Calculated properties

## Ba2MgSi2O7 (P-421m)
r²SCAN+rVV10 results
splitting between the lowest and next conduction bands at the conduction band minimum: 1.04 eV
smallest separation ΔE_min to the next band for near-edge hole states: 0.00 eV
mh* along the lightest direction: 4.56 m0
effective hole mass mh* along the direction of largest mass: 18.09 m0
energy separation between the VBM and the opposite-spin valence band edge: 0.00 eV
splitting between the top two valence bands at the VBM: 0.01 eV

## Fe2YGe2 (001) (I4/mmm, tetragonal)
r²SCAN results
remark: on the Y side of (001), O next to Y, H to Ge and Y
dissociation barrier of adsorbed H2O (r2SCAN): 0.30 eV
transition-state (TS) energy for H2O splitting at the r2SCAN level: -0.47 eV

## Zr7Sr2O16 (R-3, rhombohedral)
HSEsol results
calculated energy band gap: 5.70 eV

## Ca2SiN2 (P4_2/mbc, tetragonal)
r²SCAN results
average volume per atom: 15.1 Å^3/atom

## Mn2CaO4 marokite
r²SCAN, with HSE06's ε∞ results
maximum zone-center phonon frequency with LO-TO splitting: 786 1/cm

## LiH2SeI (P21)
r²SCAN+D4 results
shear modulus G: 4 GPa
elastic modulus: 10 GPa

## Zr4HfO (10-1) (C2/c, monoclinic)
r²SCAN results
E_surf: 2.09 J/m2

## KSr2Si3O9H (P-1, triclinic)
TASK results
calculated energy band gap: 7.43 eV